Bi1 Br3 Li4 S2 [P3m1] was studied in r2SCAN+D4, where its ρ_calc equals 3.76 g/cc and its decomposition energy (negative if stable) equals 9 meV atom⁻¹.

As2 Rb4 Sr1 [Pnma] was studied in r2SCAN+rVV10, where its ρ_calc equals 3.40 g/cc, its decomposition energy (negative if stable) equals 35 meV atom⁻¹ and its E_coh per atom equals 2.26 eV/atom.

Within r2SCAN+U, Ag3Co2F7 [P1] is found to have a ρ_calc of 6.12 g/cc and a decomposition energy (negative if stable) of 17 meV atom⁻¹.

Within r2SCAN+rVV10, RbLaGeS4 [P21] is found to have a ρ_calc of 3.69 g/cc, a decomposition energy (negative if stable) of -35 meV atom⁻¹ and an E_coh per atom of 4.60 eV/atom. In the lab, RbLaGeS4 (orthorhombic) shows a density of 3.663 g/cm³ (single crystal, X-ray density).

Within DFT-r2SCAN, O2 Sb2 Se3 Sr2 [C2/c] (spin-unpolarized) is found to have a ρ_calc of 5.06 g/cc and an E_coh per atom of 4.12 eV/atom.

Within r2SCAN+U, O6 Sr2 U1 Y1 [P2₁/c] is found to have a ρ_calc of 6.47 g/cc and a decomposition energy (negative if stable) of -29 meV atom⁻¹.

Br1 Cd1 I1 [P3m1] was studied in r2SCAN+rVV10, where its ρ_calc equals 5.47 g/cc, its decomposition energy (negative if stable) equals 16 meV atom⁻¹ and its E_coh per atom equals 2.28 eV/atom.

Within DFT-PBE, Ga3 Ti5 [P6₃/mcm] is found to have a ρ_calc of 5.59 g/cc, a decomposition energy (negative if stable) of 13 meV atom⁻¹, an E_coh per atom of 4.70 eV/atom and a density of states at the Fermi level of 1.21 per eV per atom.

Pb4O3I2 [C222] was studied in DFT-PBE, where its ρ_calc equals 7.76 g/cc and its E_coh per atom equals 3.58 eV/atom.

α-HgCrO₄ was studied in r2SCAN+rVV10, where its ρ_calc equals 6.37 g/cc, its decomposition energy (negative if stable) equals -39 meV atom⁻¹ and its E_coh per atom equals 4.00 eV/atom. Experimentally, it has a density of 6.14 g/cm³.

Be1 Mg2 Se3 [Cmc2₁] was studied in DFT-r2SCAN, where its ρ_calc equals 3.56 g/cc, its decomposition energy (negative if stable) equals 30 meV atom⁻¹ and its E_coh per atom equals 3.73 eV/atom.

Ba3 Br1 In1 S4 [P4̄3m] was studied in DFT-r2SCAN, where its ρ_calc equals 3.87 g/cc, its decomposition energy (negative if stable) equals 124 meV atom⁻¹ and its E_coh per atom equals 4.31 eV/atom.